CrAl2 in I41/amd, (001) surface plane, 17.3 Å film
functional: HISS
theoretical E_gap: 0.00 eV

Bi2S2Se in R-3m
functional: rVV10
ΔHf: -0.43 eV per atom

ZrTa4C5 in I4/mmm, (001) surface plane, 11.2 Å film
functional: HSE06
density of states N(E) averaged over approximately EF ± 0.2 eV: 0.406 states/eV per atom

Ca3Y3AgS8 in R-3m, neutral point defect V_S (6-fold site), 30-atom cell
functional: RS-DDH
theoretical widest gap in the density of states around EF: 1.511 eV
theoretical energy of the lowest unoccupied state relative to the highest occupied state: 1.511 eV

CrFeCo2 in P4/mmm, neutral Co-on-Cr antisite, 32-atom cell, from the pure elements
functional: r2SCAN+rVV10
remark: doubtful: it includes the strain energy of another functional's geometry
formation energy E_f: 4.32 eV

Ba3CaTe3Se in Amm2
functional: r²SCAN
ΔHf: -2.09 eV per atom

CaO2 in Immm
functional: AFQMC
cohesive energy (E_coh): 4.588 eV per atom

ordered PtS0.5Se1.5, freestanding sheet
functional: HISS+SOC
EA: 4.24 eV

InGaSeTe, sheet
functional: r²SCAN
remark: doubtful
EA: 4.41 eV

Au5Ag4Zn4 in I4/m, (110) surface plane, 21.3 Å film
functional: r²SCAN
density of states N(E) averaged over approximately EF ± 0.2 eV: 0.271 states/eV per atom

V2Mo5 in C2/m, (001) surface plane, 20.4 Å film
functional: HSE06
remark: doubtful: it includes the strain energy of another functional's geometry
surface energy γ: 3.57 J/m^2

wolframite-type GaTaO4, point defect C_O (next to 2 Ga and 1 Ta), 6.25% C
functional: HSE06
unit-cell edge length a: 4.550 Å
lattice parameter b: 5.732 Å
c: 5.021 Å
mean dopant-site bond length (CN = 3): 1.837 Å
relative change in mean atomic volume: 2.934 %

ordered In0.8Ga0.2As in I-4m2, neutral point defect Ga_In (site 1 of 2), 30-atom cell, from the pure elements
functional: r2SCAN+D3(BJ)
formation energy E_f: -0.07 eV

PrIr2Ge2 in P4/nmm, (100) surface plane, 4.2 Å film
functional: PBEsol+SOC
workfunction: 3.71 eV

Pd4Au4Bi in I4/mmm
functional: v2-sregTM
theoretical E_gap: 0.00 eV

MnGa12 in Im-3, (001) surface, 7.5 Å film
functional: r²SCAN
spin polarisation in the vicinity of the Fermi level: -11.70 %
largest on-site spin moment: 3.754 μB

Sc6As2P3S in P-1, Zr substituting for Sc (next to 1 As, 3 P and 2 S), 1 in 18
functional: PBEsol
substitutional energy: 0.51 eV

Co9B2CSn3 in P-3m1
functional: PET-OMat-S (machine-learned potential)
polycrystalline shear wave velocity: 2.881 km s⁻¹
Debye temperature from elastic wave velocities: 426.4 K

Hf9Se2S16 in C2/m, close pair
functional: rVV10
pair interaction energy E_int (negative values indicate attraction): 0.015 eV

Sr2CaPt6PdB2 in P-1, neutral point defect Pt_B, 36-atom cell
functional: HSE06
density of states N(E) averaged over approximately EF ± 0.4 eV: 0.273 states/eV per atom

GaP in R-3m, (0001) surface, 12.7 Å film
functional: PET-MAD-S 1.6 (machine-learned potential)
surface energy γ: 1.55 J/m^2
measured: GaP (F-43m): surface energy 2.6 J/m² (single crystal, (100) face, indentation bend fracture)

Cd3Hg2S4Se in I-4m2
functional: PBEsol
ΔHf: -0.46 eV per atom

Sc5GeS5 in C2/m
functional: r²SCAN
density of states N(E) averaged over approximately EF ± 0.4 eV: 0.219 states/eV per atom
arithmetic mean of the Voigt and Reuss shear moduli: 58.50 GPa
E_Hill: 142.2 GPa
ν_VRH: 0.216
longitudinal wave speed cL in a polycrystal: 6.809 km s⁻¹
polycrystalline shear wave velocity: 4.100 km s⁻¹

ordered AlP0.5As0.5 in Pca21
functional: HSE06
theoretical widest gap in the density of states around EF: 1.349 eV
theoretical energy of the lowest unoccupied state relative to the highest occupied state: 1.349 eV

Pb5SSe2Te2 in Immm, (001) surface plane, 11.0 Å film
functional: PBEsol
surface energy γ: 0.54 J/m^2

Au3In3Sn2 in Pmm2
functional: PBEsol
density of states N(E) averaged over approximately EF ± 0.2 eV: 0.410 states/eV per atom

CrMo3B4 in Cm
functional: r²SCAN
ΔHf: -0.45 eV per atom

YRuO4 in P21/c, (001) surface plane, 10.8 Å film
functional: SevenNet-l3i5 (machine-learned potential)
surface energy γ: 0.88 J/m^2

WMoSi2 in P4mm
functional: PBEsol
Debye temperature from elastic wave velocities: 552.3 K

MnPdNi4 in P4mm
functional: r²SCAN
net spin moment: 1.18 μB/atom

ordered Cd0.5Hg0.5S in Pmc21, (010) surface plane, 14.3 Å film
functional: PBEsol
VBM depth below vacuum: 5.80 eV

RbHgBiBr6 in P312, (11-20) surface plane, 11.0 Å film
functional: HSEsol
theoretical lowest direct bandgap: 3.802 eV